DFT results

alpha-Al₂O₃, Mo in an interstitial position (Moᵢ), total spin moment of 2 μB in the +2 charge state and 1 μB in the +1 charge state by DFT (r2SCAN) -> mass-weighted atomic displacement between the relaxed +2 and +1 charge states 0.97 amu^½ Å, max. atomic displacement, +2/+1 0.07 Å
SiHC(CH3)(NCH3)2 adsorbed on Ni(111) by RPBE//rev-vdW-DF2 (remark: the same calculation in rev-vdW-DF2 missed its lab check; some starts fell apart, so it may be short-lived) -> formation energy w.r.t. CH₄(g) + NH₃(g) + SiH₄(g) + H₂(g) 6.48 eV
alpha-cristobalite SiO₂ (101) surface, single silanol coverage 4.9 /nm², reaction O-V(NMe2)3* → O-VH(NMe2)2* + MeN=CH2 (β-hydride elimination; following O-H* + V(NMe2)4 → O-V(NMe2)3* + HNMe2; the grafted V is bonded to one O of the surface), periodic surface cell, 1.63 nm² by r²SCAN+rVV10 (remark: not checked against measurements; the reference surface isn't in its lowest form) -> activation energy from the start of the reaction path 2.22 eV, E_a,rev (from adsorbed products) 0.67 eV, overall reaction barrier, maximum energy rise from any state to a subsequent state, including product desorption 2.47 eV
clean Ru(0001), surface Ru atom (bonded to H and 9 Ru; level with the adsorbate-free surface's top heavy atom) beside intact adsorbed Mo(NtBu)2(NMe2)2, adsorbed at an areal density of 0.63/nm² by r²SCAN+rVV10 (remark: partly dissociated, with a bond stretched by over 18%) -> bonded Ru–H distance 2.05 Å, shortest Ru–Ru bond 2.57 Å, maximum Ru–Ru bond length 2.75 Å
zinc-blende ZnS (F-43m), Sn on Zn's site, in its lowest form at each charge by DFT (r2SCAN) (remark: not checked against measurements) -> (+/0) donor level above the valence band 1.36 eV, pressure coefficient of the (+1/0) transition level relative to the valence band maximum 17 meV/GPa, pressure coefficient of the energy separation from the (+1/0) level up to the CBM 42 meV/GPa
Al-Zr compound Al₃Zr (No. 139), suspended (110)-oriented film, 0.71 nm in thickness,, D0₂₃ structure, symmetric 5-layer slab ending in Al layers on each face by DFT (r2SCAN) (remark: not checked against measurements) -> energy per atom relative to the bulk crystal at 0 K (excess atoms referenced to Al metal) 0.412 eV atom⁻¹, 0 K surface excess energy per nominal area with a metallic Al reservoir for off-stoichiometric atoms 1.36 J/m^2
amorphous In-Zn oxide (In:Zn = 1:5), O atom (bonded to 4 Zn; 3.28 Å from the defect) at an O vacancy holding one H (charge +1; as H on metal; the missing O was bonded to 1 In and 3 Zn; nearest metals Zn at 2.0 Å, Zn at 2.2 Å, In at 2.6 Å, Zn at 2.7 Å and Zn at 3.2 Å) by DFT (r2SCAN) (remark: not checked against measurements; a learned potential made the glass; without the cell's charged background, about 0.2 eV higher per unit of positive charge; with the core hole its sign may differ) -> initial-state ΔBE(O 1s) vs. the O mean in the defect-free film -0.57 eV, O 1s BE shift (initial state only, same atom, defective minus pristine) 0.06 eV
amorphous ternary oxide containing gallium and zinc in a mole ratio of 5 to 1, Ga atom (bonded to 4 O at 1.79 to 1.91 Å), defect-free quenched configuration #6 by LAK on r²SCAN geometries (remark: such values missed their lab check; a learned potential made the glass) -> C_Q(⁷¹Ga) 14.4 MHz